Simulation summary

Compound, Space group, System, Theory, γ_surf [J/m²]
(1 1 0)-oriented MgTiAgTl surface, F-43m, t_film = 4.8 Å, r2SCAN, 0.83